## an interstitial O2 molecule in amorphous In-Ga oxide (In:Ga = 1:5)
DD-PBE0 results
remark: a learned potential made the glass; not checked against measurements, and a related check on crystals missed
standard deviation of the (0/-2) charge transition level across sites adjacent to voids: 0.14 eV
standard deviation of the (0/-1) charge transition level across sites adjacent to voids: 0.31 eV
standard deviation of the (-1/-2) charge transition level across sites adjacent to voids: 0.11 eV